Simulation summary

orthorhombic Ag2 Au1 Sn1 (Pmm2, no. 25), +1.6% biaxial strain parallel to (010), zero out-of-plane strain by SCAN => average DOS within approximately ±0.2 eV of the Fermi level 0.283 states/eV per atom
orthorhombic Ca1 Cr2 O5 Sr1 (Pmmm, no. 47) by r²SCAN+rVV10 (remark: not the ground state) => average DOS within approximately ±0.2 eV of the Fermi level 0.540 states/eV per atom, spin polarisation near the Fermi level 85.46 %, largest atomic spin magnetic moment 2.533 μ_B
rhombohedral ordered AlP0.75As0.25 (R3m, no. 160), +2.25% shear, axes [1-100] and [0001] by DFT-PBE (remark: without LO-TO splitting) => top zone-centre optical mode 447 cm⁻¹
orthorhombic Mo1 O6 S1 (Pmn21, no. 31) by rev-vdW-DF2 => a 3.081 Å, b-axis lattice constant 17.09 Å, density 3.391 g/cm^3, average distance from each atom to its closest neighbor 1.638 Å, minimum first-shell distance around Mo 1.695 Å, distance from Mo to its farthest first-shell neighbor 1.866 Å